crystal & space group & functional & calculated smallest direct gap [eV] \\
\hline
tetragonal BeN2Sr2 & #139 & DFT-HSE06 & 1.843 \\